Calculated properties

1. KSmHP₃O₁₀ in P-1, triclinic, at 300 K: DFT (r2SCAN) lattice thermal conductivity 1.3 W/(m K), isotopically pure lattice thermal conductivity 1.3 W/(m K), lattice thermal conductivity in 100 nm grains 1.1 W/(m K), lattice thermal diffusivity 0.66 mm²/s, isochoric heat capacity 1.97 MJ/(m³ K), heat capacity weighted anharmonic linewidth percent of frequency 3.3
2. NiCrF₆ in R-3, rhombohedral, at 600 K: r2SCAN+U lattice thermal conductivity (a) 3.4 W/(m K), lattice thermal conductivity (b) 3.4 W/(m K), lattice thermal conductivity (c) 4.6 W/(m K)
3. CrVO4-type TlPO₄, at 300 K: DFT (r2SCAN) lattice thermal conductivity 3.0 W/(m K), isotopically pure lattice thermal conductivity 3.0 W/(m K), lattice thermal conductivity in 100 nm grains 2.4 W/(m K), lattice thermal diffusivity 1.4 mm²/s, isochoric heat capacity 2.17 MJ/(m³ K), heat capacity weighted anharmonic linewidth percent of frequency 3.4
4. B1 ScN, at 600 K: DFT (r2SCAN) lattice thermal conductivity 17 W/(m K), isotopically pure lattice thermal conductivity 17 W/(m K), lattice thermal conductivity in 100 nm grains 13 W/(m K), lattice thermal diffusivity 5.2 mm²/s, isochoric heat capacity 3.37 MJ/(m³ K), heat capacity weighted anharmonic linewidth percent of frequency 3.0
5. chalcopyrite ZnGeAs₂, at 600 K: DFT (r2SCAN) lattice thermal conductivity 8.9 W/(m K), isotopically pure lattice thermal conductivity 9.0 W/(m K), lattice thermal conductivity in 100 nm grains 4.7 W/(m K), lattice thermal diffusivity 4.9 mm²/s, isochoric heat capacity 1.81 MJ/(m³ K), heat capacity weighted anharmonic linewidth percent of frequency 1.6
6. SrMg₁₄FeO₁₆ in Pmmm, orthorhombic, at 300 K: r2SCAN+U lattice thermal conductivity (a) 2.6 W/(m K), lattice thermal conductivity (b) 3.7 W/(m K), lattice thermal conductivity (c) 2.4 W/(m K)
7. Zn3ScAlO6 in R3m, at 300 K: DFT (r2SCAN) lattice thermal conductivity (a) 27 W/(m K), lattice thermal conductivity (b) 27 W/(m K), lattice thermal conductivity (c) 11 W/(m K)
8. Sr₃V₂H₂O₅ in Immm, orthorhombic, at 600 K: DFT (r2SCAN) lattice thermal conductivity (a) 3.5 W/(m K), lattice thermal conductivity (b) 5.0 W/(m K), lattice thermal conductivity (c) 3.1 W/(m K)
9. WSe₂ in P6₃mc, hexagonal, at 600 K: r2SCAN+rVV10 lattice thermal conductivity 19 W/(m K), isotopically pure lattice thermal conductivity 19 W/(m K), lattice thermal conductivity in 100 nm grains 10 W/(m K), lattice thermal diffusivity 9.5 mm²/s, isochoric heat capacity 1.95 MJ/(m³ K), heat capacity weighted anharmonic linewidth percent of frequency 0.50
10. InAl₄Sb₅ in Imm2, orthorhombic, at 600 K: r2SCAN+rVV10 lattice thermal conductivity 8.4 W/(m K), isotopically pure lattice thermal conductivity 8.5 W/(m K), lattice thermal conductivity in 100 nm grains 3.7 W/(m K), lattice thermal diffusivity 6.3 mm²/s, isochoric heat capacity 1.34 MJ/(m³ K), heat capacity weighted anharmonic linewidth percent of frequency 1.1
11. MgCo₂(PO₄)₂ in P2₁/c, monoclinic, at 300 K: r2SCAN+U lattice thermal conductivity 4.7 W/(m K), isotopically pure lattice thermal conductivity 4.7 W/(m K), lattice thermal conductivity in 100 nm grains 3.5 W/(m K), lattice thermal diffusivity 2.1 mm²/s, isochoric heat capacity 2.25 MJ/(m³ K), heat capacity weighted anharmonic linewidth percent of frequency 1.8
12. InSbS in C2/m, monoclinic, at 300 K: r2SCAN+rVV10 lattice thermal conductivity 4.6 W/(m K), isotopically pure lattice thermal conductivity 4.6 W/(m K), lattice thermal conductivity in 100 nm grains 3.0 W/(m K), lattice thermal diffusivity 3.5 mm²/s, isochoric heat capacity 1.33 MJ/(m³ K), heat capacity weighted anharmonic linewidth percent of frequency 1.3
13. NaSi₂N₃ in Cmc2₁, orthorhombic, at 300 K: DFT (r2SCAN) lattice thermal conductivity (a) 34 W/(m K), lattice thermal conductivity (b) 40 W/(m K), lattice thermal conductivity (c) 42 W/(m K)
14. Li4Ca(BO3)2 in Pnnm, at 300 K: DFT (r2SCAN) lattice thermal conductivity 4.4 W/(m K), isotopically pure lattice thermal conductivity 4.5 W/(m K), lattice thermal conductivity in 100 nm grains 3.1 W/(m K), lattice thermal diffusivity 1.6 mm²/s, isochoric heat capacity 2.73 MJ/(m³ K), heat capacity weighted anharmonic linewidth percent of frequency 4.0
15. Co₄MnSe₈ in F-43m, cubic, at 600 K: DFT (r2SCAN) (remark: metallic, and in good metals electrons carry most of the heat; the lattice part leaves out scattering by electrons, so may be too high) lattice thermal conductivity 4.0 W/(m K), isotopically pure lattice thermal conductivity 4.1 W/(m K), lattice thermal conductivity in 100 nm grains 2.6 W/(m K), lattice thermal diffusivity 1.9 mm²/s, isochoric heat capacity 2.10 MJ/(m³ K), heat capacity weighted anharmonic linewidth percent of frequency 1.9
16. NaGeO(AsO4) in C2/c, at 300 K: DFT (r2SCAN) lattice thermal conductivity (a) 5.2 W/(m K), lattice thermal conductivity (b) 4.8 W/(m K), lattice thermal conductivity (c) 6.9 W/(m K)
17. BaZnOTe in P6₃mc, hexagonal, at 300 K: r2SCAN+rVV10 lattice thermal conductivity 3.3 W/(m K), isotopically pure lattice thermal conductivity 3.3 W/(m K), lattice thermal conductivity in 100 nm grains 2.3 W/(m K), lattice thermal diffusivity 2.2 mm²/s, isochoric heat capacity 1.51 MJ/(m³ K), heat capacity weighted anharmonic linewidth percent of frequency 1.9
18. KTbGeS4 in P21, at 600 K: r2SCAN+rVV10 lattice thermal conductivity (a) 0.87 W/(m K), lattice thermal conductivity (b) 0.72 W/(m K), lattice thermal conductivity (c) 0.42 W/(m K)
19. Cu₂FeGeS₄ in I-42m, tetragonal, at 300 K: DFT (r2SCAN) lattice thermal conductivity 9.3 W/(m K), isotopically pure lattice thermal conductivity 9.4 W/(m K), lattice thermal conductivity in 100 nm grains 3.9 W/(m K), lattice thermal diffusivity 4.6 mm²/s, isochoric heat capacity 2.03 MJ/(m³ K), heat capacity weighted anharmonic linewidth percent of frequency 2.3
20. CdGa₄Sb₄Se in R3m, rhombohedral, at 300 K: r2SCAN+rVV10 lattice thermal conductivity (a) 13 W/(m K), lattice thermal conductivity (b) 13 W/(m K), lattice thermal conductivity (c) 7.5 W/(m K)
21. G-phase MnAl₁₂, at 300 K: DFT (r2SCAN) (remark: metallic, and in good metals electrons carry most of the heat; the lattice part leaves out scattering by electrons, so may be too high) lattice thermal conductivity 5.6 W/(m K), isotopically pure lattice thermal conductivity 5.6 W/(m K), lattice thermal conductivity in 100 nm grains 4.6 W/(m K), lattice thermal diffusivity 2.4 mm²/s, isochoric heat capacity 2.31 MJ/(m³ K), heat capacity weighted anharmonic linewidth percent of frequency 1.5
22. LaInO₃ in P6₃cm, hexagonal, at 300 K: DFT (r2SCAN) lattice thermal conductivity (a) 12 W/(m K), lattice thermal conductivity (b) 12 W/(m K), lattice thermal conductivity (c) 13 W/(m K)
23. CoMn₃O₈ in R-3m, rhombohedral, at 600 K: r2SCAN+U+rVV10 lattice thermal conductivity 42 W/(m K), isotopically pure lattice thermal conductivity 42 W/(m K), lattice thermal conductivity in 100 nm grains 28 W/(m K), lattice thermal diffusivity 12 mm²/s, isochoric heat capacity 3.61 MJ/(m³ K), heat capacity weighted anharmonic linewidth percent of frequency 0.81
24. MnRuSe2 in P-4m2, at 600 K: r2SCAN+rVV10 (remark: metallic, and in good metals electrons carry most of the heat; the lattice part leaves out scattering by electrons, so may be too high) lattice thermal conductivity 4.4 W/(m K), isotopically pure lattice thermal conductivity 4.4 W/(m K), lattice thermal conductivity in 100 nm grains 3.1 W/(m K), lattice thermal diffusivity 2.2 mm²/s, isochoric heat capacity 1.99 MJ/(m³ K), heat capacity weighted anharmonic linewidth percent of frequency 2.4
25. Ga2SiSe in I-42d, at 600 K: DFT (r2SCAN) lattice thermal conductivity 5.2 W/(m K), isotopically pure lattice thermal conductivity 5.3 W/(m K), lattice thermal conductivity in 100 nm grains 3.3 W/(m K), lattice thermal diffusivity 3.0 mm²/s, isochoric heat capacity 1.75 MJ/(m³ K), heat capacity weighted anharmonic linewidth percent of frequency 2.0
26. Sr₂Sn₃O₈ in P6₃mc, hexagonal, at 600 K: DFT (r2SCAN) lattice thermal conductivity 2.6 W/(m K), isotopically pure lattice thermal conductivity 2.6 W/(m K), lattice thermal conductivity in 100 nm grains 2.1 W/(m K), lattice thermal diffusivity 1.0 mm²/s, isochoric heat capacity 2.50 MJ/(m³ K), heat capacity weighted anharmonic linewidth percent of frequency 3.6
27. Co(VO)₂(PO₄)₂ in P2₁/c, monoclinic, at 600 K: r2SCAN+U lattice thermal conductivity (a) 2.9 W/(m K), lattice thermal conductivity (b) 2.7 W/(m K), lattice thermal conductivity (c) 2.2 W/(m K)
28. LaBO₃ in Pnma, orthorhombic, at 300 K: DFT (r2SCAN) lattice thermal conductivity 4.1 W/(m K), isotopically pure lattice thermal conductivity 4.5 W/(m K), lattice thermal conductivity in 100 nm grains 3.2 W/(m K), lattice thermal diffusivity 1.8 mm²/s, isochoric heat capacity 2.24 MJ/(m³ K), heat capacity weighted anharmonic linewidth percent of frequency 2.2
29. Cu₂Sc₂Ge₄O₁₃ in P2₁/m, monoclinic, at 600 K: DFT (r2SCAN) lattice thermal conductivity 2.1 W/(m K), isotopically pure lattice thermal conductivity 2.1 W/(m K), lattice thermal conductivity in 100 nm grains 1.8 W/(m K), lattice thermal diffusivity 0.70 mm²/s, isochoric heat capacity 3.00 MJ/(m³ K), heat capacity weighted anharmonic linewidth percent of frequency 5.5
30. MoTeSe in R3m, rhombohedral, at 300 K: r2SCAN+rVV10 lattice thermal conductivity (a) 32 W/(m K), lattice thermal conductivity (b) 32 W/(m K), lattice thermal conductivity (c) 2.3 W/(m K)
31. BaAu₂GeS₄ in I222, orthorhombic, at 600 K: r2SCAN+rVV10 lattice thermal conductivity (a) 1.2 W/(m K), lattice thermal conductivity (b) 0.37 W/(m K), lattice thermal conductivity (c) 0.63 W/(m K)
32. Ba₂ZnSb₂ in Cmc2₁, orthorhombic, at 300 K: r2SCAN+rVV10 lattice thermal conductivity (a) 1.2 W/(m K), lattice thermal conductivity (b) 0.52 W/(m K), lattice thermal conductivity (c) 0.79 W/(m K)